MACE-MPA-0 (machine-learned potential) predicts that a (110)-oriented surface of C2 Hf1 Ta1 (space group P4/nmm) (11.3 Å thick film) has a surface energy σ of 1.92 J m⁻².
DFT (PBEsol) predicts that HfNbCN (space group P3m1) has an elastic modulus C33 of 588.6 GPa, an elastic modulus C44 of 118.3 GPa, a polycrystalline Poisson's ratio ν (Hill average) of 0.268, a longitudinal acoustic velocity (polycrystalline average) of 6.773 km s⁻¹, a shear sound speed (polycrystalline) of 3.813 km s⁻¹ and a θD from the mean sound velocity of 564.1 K.
PET-OMAD-S (machine-learned potential) gives Zr4VMo5Ir2 (space group Amm2) a cell volume per atom of 17.1 Å^3/atom.
r2SCAN meta-GGA predicts that Al4 As5 In8 P6 Sb1 (space group Cm) has a hole conductivity effective mass (directional harmonic mean) of 0.212 m₀ and an In4Al2P3As3–In4Al2P3Sb3 mixing energy (P3m1 endmembers as reference) of 5.525 meV/atom.
GW (G₀W₀@r²SCAN) gives ordered Sn0.5Si2.5N4 (space group Pm) a calculated largest Eg near the Fermi energy of 5.027 eV and a calculated E_gap (HOMO-LUMO) of 5.027 eV.
HSE06 hybrid DFT predicts that substitutional As on the N site in N1 Zr2 (space group I41/amd) (1/10 substitution) has a density of states within about 0.4 eV of the Fermi energy of 0.337 states/eV per atom.
TASK predicts that a (001)-oriented surface of aluminum phosphide (AlP) (space group P42/mnm) (11.7 Å thick film) has an EA of 3.19 eV.
HSE06 hybrid DFT gives substitutional K on the Ba site in Ba2 O6 Ru1 Ti1 (space group Cmmm) (1/6 substitution) (remark: doubtful: the cells may be in different spin or electronic states, so their differences needn't come from the stated change) a density of states within about 0.4 eV of the Fermi energy of 0.053 states/eV per atom.
rVV10 gives As substituting for S (site 1 of 4) in W3SnS4Se4 (space group Pm) (1 in 8) a density of states within about 0.4 eV of the Fermi energy of 0.385 states/eV per atom.
r²SCAN+D3(BJ)-ATM gives a neutral missing Pd atom in L12 YPd3 (32-atom simulation cell, Pd-rich chemical potentials) a formation enthalpy of 1.72 eV.
r2SCAN meta-GGA gives a (100)-oriented surface of ordered InP0.6As0.4 (space group C2) (4.7 Å thick film) a surface energy σ of 1.00 J m⁻².
r2SCAN meta-GGA predicts that Ag8In (space group I4/mmm) has a cell volume per atom of 17.7 Å^3/atom.
DFT (PBEsol) predicts that a (100)-oriented surface of Al1 Cu3 Ni4 (space group I4/mmm) (9.0 Å thick film) has an electron work function of 4.88 eV.
r²SCAN+D3(BJ)-ATM gives a (100)-oriented surface of In1 Pt2 Sr2 (space group C2/c) (19.9 Å thick film) a calculated band gap of 0.00 eV.
HSE06 hybrid DFT gives a (10-10)-oriented surface of Al1 Ge1 O3 (space group P-31m) (16.8 Å thick film) a mean distance to the closest neighbouring atom of 1.795 Å, a vertical distance between the film's topmost and bottommost nuclei of 15.50 Å and a minimum atomic pair distance r_min of 1.768 Å.
AM05 gives Ca1 F6 Ga1 In1 (space group P312) (remark: doubtful: it includes the strain energy of another functional's geometry) a formation energy of -2.78 eV/atom.